Calculations on ZnAuAgSiTe4 (I-4, #82) with PBEsol yield an energy of formation of -0.08 eV/atom.
Calculations on BiSbS3 (C2/m, #12) with HSE06+D3 yield a calculated band gap of 1.59 eV.
Calculations on Sn4SeS5Te2 (P1, #1) with rVV10 yield an energy of formation of -0.32 eV/atom.
Calculations on PdSc2Si2 (C2/m, #12) with PBEsol yield a shear modulus (Hill average) of 65.62 GPa, a Young's modulus (Hill average) of 167.5 GPa, a Poisson's ratio (Hill average) of 0.276, a longitudinal speed of sound in a polycrystal of 6.538 km/s, a transverse speed of sound in a polycrystal of 3.635 km/s and an elastic Debye temperature of 469.8 K.
Calculations on Al10MgO16 (R3m, #160) with PET-OMAD-S (machine-learned potential) yield a volume of 9.4 Å³/atom.
With vdW-DF2, we obtain for Al2PtNi (P4/mmm, #123) (+3% [100]/[001] shear strain) a density of states within about 0.2 eV of the Fermi level of 0.430 states/eV per atom, a mean Fermi velocity of 6.667 10⁵ m/s, an energy relative to the unstrained cell of 2.755 meV/atom and a shear stress of 2.058 GPa.
Calculations on SnZrNi2O6 (R3, #146) (AFM, alternating (0001) planes) with sX-LDA yield a net moment of 0.00 μB/atom.
Calculations on Cu2BeGeS4 (I-4, #82) (biaxial ε∥ = -0.5%, (001) plane) with HSE12s yield a calculated smallest direct gap of 2.767 eV and a median energy of the optical transitions of 7.098 eV.
Calculations on RhCoRu6Sc8 (Cmmm, #65) (+4.5% uniaxial strain parallel to [010]) with PET-OMAD-S (machine-learned potential) yield an energy relative to the unstrained cell of 17.74 meV/atom and a uniaxial stress, positive in tension of 7.918 GPa.
Calculations on MgPbSnS3 (P3m1) with PBEsol (remark: without LO-TO splitting) yield a top optical phonon of 275 cm-1.
With PBEsol+DMFT, we obtain for WMo2S2Te4 (P3m1) (-1% uniaxial strain along [11-20]) a largest lasting moment of a d shell in the paramagnet of 0.032 μB, a largest instantaneous moment of a d shell of 1.765 μB and a mass enhancement of the quasiparticles of 1.018.
With HISS, we obtain for GaZnAg6 (P4/mmm, #123) a calculated band gap of 0.00 eV.
With r2SCAN, we obtain for Ni2CuSe6 (C2/m) (-2% uniaxial strain along [010]) (remark: doubtful: it relaxed to a cell whose proportions differ from the given one's by over 8%) a density of states within about 0.2 eV of the Fermi level of 0.429 states/eV per atom, an energy relative to the unstrained cell of 2.910 meV/atom and a uniaxial stress, positive in tension of -2.437 GPa.
Calculations on TiBi2CaO6 (R3, #146) (P = 8 GPa) with RS-DDH yield a calculated smallest direct gap of 4.268 eV and a median energy of the optical transitions of 7.574 eV.
With WC, we obtain for HfTiBr6 (Fm-3m) (remark: not the ground state) a density of states within about 0.2 eV of the Fermi level of 0.606 states/eV per atom, a spin polarisation near the Fermi level of 97.37 % and a largest spin moment on one atom of 1.400 μB.
With r²SCAN+D3(BJ), we obtain for Li2TeCl6 (P-31m, #162) (uniaxial strain ∥ [1-100]: +4.5%, transverse dimensions constant) an energy relative to the unstrained cell of 5.804 meV/atom and a uniaxial stress, positive in tension of 1.764 GPa.
Calculations on GaAgPdBa (R3m, #160) with SevenNet-0 (machine-learned potential) yield an elastic constant C44 of 13.05 GPa, a Poisson's ratio (Hill average) of 0.348, a longitudinal speed of sound in a polycrystal of 3.188 km/s, a transverse speed of sound in a polycrystal of 1.539 km/s and an elastic Debye temperature of 174.6 K.
With PBEsol, we obtain for Cu4In3 (I4/mmm) a volume of 16.1 Å³/atom.
Calculations on C8H7BrO2 (P-1) (at 8 GPa) with HSE06+D3(BJ) (remark: doubtful: the cell isn't fully relaxed) yield a calculated band gap of 2.87 eV.
Calculations on Ga2Mn2S5 (P-3m1, #164) (nonmagnetic calculation) with r²SCAN+rVV10 yield a volume of 17.3 Å³/atom.
Experimentally, PbZrO3 (Pbam) has a density of 8.3 g/cm³. With r2SCAN, we obtain for lead zirconium oxide (PbZrO3) (R-3, #148) a lattice constant a of 5.561 Å, a lattice constant c of 19.32 Å, a density of 6.672 g/cm³, a mean distance to the nearest neighbour of 2.134 Å, a shortest distance from Zr to its first shell of neighbours of 2.096 Å and a longest distance from Zr to its first shell of neighbours of 2.114 Å.
With r²SCAN+D3(BJ), we obtain for C4H10N2O4 (P212121, #19) (P = 2 GPa) a longest distance from C to its first shell of neighbours of 1.323 Å and a change in volume of -5.930 %.
Calculations on Co2FeTa2 (Immm, #71) with SevenNet-l3i5 (machine-learned potential) yield a shear modulus (Hill average) of 43.14 GPa, a Young's modulus (Hill average) of 120.8 GPa, a Poisson's ratio (Hill average) of 0.401, a longitudinal speed of sound in a polycrystal of 4.485 km/s, a transverse speed of sound in a polycrystal of 1.827 km/s and an elastic Debye temperature of 257.0 K.
Calculations on CoCdCsH6 (P312, #149) (P = 6 GPa) with MN12-L (remark: doubtful) yield a mean electron mass of 1.16 m_e.